Simulation summary

Crystal, Space group, Case, Theory, Result
GdOF, #129, -, TASK, magnetic moment 2.33 μB per atom
AlAgSeS, #156, -, DFT (r2SCAN), electron effective mass 0.17 electron masses
GeSiC2, P-4m2, -, MACE-MPA-0+D3(BJ) (machine-learned potential), volume 11.2 Å³ per atom
CaAg4Sb2, #166, -, OFR2, volume 21.6 Å³ per atom
Ba2TiOS3, #71, -, r2SCAN+D3(BJ), electron effective mass 1.01 electron masses
BaAu2SiTe3Se, #1, -, DFT (PBEsol), volume 29.8 Å³ per atom
LaY2LuO6, #156, "-1.5% biaxial strain in (0001), no Poisson relaxation", hybrid DFT (HSE06), theoretical band gap 5.54 eV
1T-SnSe2, P-3m1, +3% biaxial strain in the (0001) plane, rev-vdW-DF2, "energy relative to the unstrained cell 13.38 meV/atom; mean in-plane stress, positive in tension 2.506 GPa"